According to r2SCAN+rVV10, nickel (111) surface, bare before adsorption, with 19.2 × 10¹⁴ Cl atoms/cm² adsorbed (simulation cell with a 0.62 nm² cross-section parallel to the surface) (remark: a lower structure may exist; a rebuilt layer, which a real surface needn't reach; from a provisional projection) has a mean ICOHP for Cl-Ni pairs where the added Cl binds to 2 Ni of -2.11 eV and a mean ICOBI per Cl–Ni bond, added Cl with 2 Ni neighbors of 0.37.